DFT results

## (0001)-oriented rhombohedral InSnF3 surface (R-3), against: CdTe
band alignment (HSE06, as a correction to r²SCAN+rVV10) results
HSE06 CBO vs. CdTe: 1.64 eV
E_v(CdTe) − E_v at the HSE06 level: -0.49 eV
HSE06 limiting barrier height for carriers from CdTe: -0.49 eV